r2SCAN meta-GGA predicts that a neutral Si vacancy (site 5 of 6) in SnGe3Si6 (Cm) (30-atom cell) has an average outward displacement of the defect's nearest neighbors of -0.549 Å and a maximum host-atom displacement of 2.091 Å.
GGA-PBEsol predicts that a neutral germanium vacancy (V_Ge) (5-fold site) in YPt₂Ge₂ (P4/nmm) (30-site supercell) has an average outward displacement of the defect's nearest neighbors of -0.439 Å and a maximum host-atom displacement of 1.138 Å.
r2SCAN+rVV10 gives a neutral tin-on-lead antisite defect (Sn_Pb) (site 5 of 5) in Pb₅SnS₅Te (P3m1) (36-site supercell) an average outward displacement of the defect's nearest neighbors of -0.102 Å and a maximum host-atom displacement of 0.106 Å.
HSE06 hybrid DFT predicts that a neutral O vacancy in CsO4Br (I41/amd) (24-atom cell) has an average outward displacement of the defect's nearest neighbors of -0.165 Å and a maximum host-atom displacement of 0.463 Å.